DFT results

[B2GP-PLYP-D3(BJ)//ωB97X-D3(BJ)] gas-phase dissociation ZnEtPh → ZnPh + C2H5 (remark: not checked against measurements): 0 K bond dissociation energy = 2.82 eV
[PBE0-D3(BJ)//ωB97X-D3(BJ)] Cl atom loss from gaseous ZnCl2(AsH3) to form ZnCl(AsH3) (remark: not checked against measurements): 0 K bond dissociation energy = 4.44 eV
[PBE0-D3(BJ)//ωB97X-D3(BJ)] O atom loss from gaseous SO2Cl2 to form SOCl2 (remark: not checked against measurements): 0 K bond dissociation energy = 3.98 eV
[CCSD(T)//ωB97X-D3(BJ)] Br atom loss from gaseous GeBrI2 to form GeI2 (remark: not checked against measurements): 0 K bond dissociation energy = 1.60 eV
[r2SCAN-D4//ωB97X-D3(BJ)] the gas-phase dissociation c-C4F6 → C4F5 (SMILES F[C]1C(F)=C(F)C1(F)F) + F, parent molecule: hexafluorocyclobutene (remark: not checked against measurements): 0 K bond dissociation energy = 4.77 eV
[CCSD(T)//ωB97X-D3(BJ)] the gas-phase dissociation n-C5H12 → CH3CH2CH2CH2CH2 + H, parent molecule: pentane (remark: not checked against measurements): 0 K bond dissociation energy = 4.30 eV
[r2SCAN-D4//ωB97X-D3(BJ)] Cl atom loss from gaseous InCl2I to form InClI (remark: not checked against measurements): 0 K bond dissociation energy = 3.57 eV
[CCSD(T)//ωB97X-D3(BJ)] the gas-phase dissociation SiH3F → SiH2F + H (remark: not checked against measurements): 0 K bond dissociation energy = 4.01 eV
[r2SCAN-D4//ωB97X-D3(BJ)] Al + NH2 dissociation channel of the isolated Al(NH2) molecule (remark: not checked against measurements): 0 K bond dissociation energy = 4.17 eV
[CCSD(T)//ωB97X-D3(BJ)] F atom loss from gaseous CF3CH2I to form CH2ICF2, parent molecule: 1,1,1-trifluoro-2-iodoethane (remark: not checked against measurements): 0 K bond dissociation energy = 5.22 eV
[PBE0-D3(BJ)//ωB97X-D3(BJ)] I atom loss from gaseous GaHI2 to form GaHI (remark: not checked against measurements): 0 K bond dissociation energy = 3.03 eV
[PBE0-D3(BJ)//ωB97X-D3(BJ)] gas-phase dissociation InH3(NHMe2) → InH2(NHMe2) + H (remark: not checked against measurements): 0 K bond dissociation energy = 3.05 eV
[PBE0-D3(BJ)//ωB97X-D3(BJ)] dissociation of gaseous SiN into Si and N atoms, parent molecule: silicon mononitride (remark: not checked against measurements): 0 K bond dissociation energy = 4.40 eV
[CCSD(T)//ωB97X-D3(BJ)] the gas-phase dissociation SiF(NMe2) → SiF + NMe2 (remark: not checked against measurements): 0 K bond dissociation energy = 4.22 eV
[B2GP-PLYP-D3(BJ)//ωB97X-D3(BJ)] O atom loss from gaseous FeOF2 to form FeF2 (remark: not checked against measurements; the double hybrid and the other functionals disagree; spin-contaminated; an electronic state is unsure): 0 K bond dissociation energy = 0.87 eV
[B2GP-PLYP-D3(BJ)//ωB97X-D3(BJ)] H atom loss from gaseous VH3 to form VH2 (remark: not checked against measurements): 0 K bond dissociation energy = 2.13 eV
[B2GP-PLYP-D3(BJ)//ωB97X-D3(BJ)] gas-phase dissociation Hguan → CH3CHNHC(N(CH3)2)NCH(CH3)2 + CH3, parent molecule: N,N'-diisopropyl-N'',N''-dimethylguanidine (remark: not checked against measurements): 0 K bond dissociation energy = 3.40 eV
[PBE0-D3(BJ)//ωB97X-D3(BJ)] gas-phase dissociation Sb(vinyl)Cl2 → SbCl2 + C2H3 (remark: not checked against measurements): 0 K bond dissociation energy = 2.76 eV
[PBE0-D3(BJ)//ωB97X-D3(BJ)] the gas-phase dissociation Ta(NtBu)(NH2)2 → Ta(NH2)2 + NtBu (remark: not checked against measurements): 0 K bond dissociation energy = 5.99 eV
[CCSD(T)//ωB97X-D3(BJ)] cleavage of the ScBr2–NH2 bond in gas-phase ScBr2(NH2) (remark: not checked against measurements): 0 K bond dissociation energy = 4.63 eV
[PBE0-D3(BJ)//ωB97X-D3(BJ)] H atom loss from gaseous InHCl2 to form InCl2 (remark: not checked against measurements): 0 K bond dissociation energy = 2.71 eV
[PBE0-D3(BJ)//ωB97X-D3(BJ)] cleavage of the CuCl–PF3 bond in gas-phase CuCl(PF3) (remark: not checked against measurements): 0 K bond dissociation energy = 1.61 eV
[r2SCAN-D4//ωB97X-D3(BJ)] gas-phase dissociation SnMe → Sn + CH3 (remark: not checked against measurements; an atom's spin-orbit lowering may be too small): 0 K bond dissociation energy = 2.11 eV
[ωB97M-V//ωB97X-D3(BJ)] cleavage of the TaF4–OH bond in gas-phase TaF4(OH) (remark: not checked against measurements): 0 K bond dissociation energy = 4.97 eV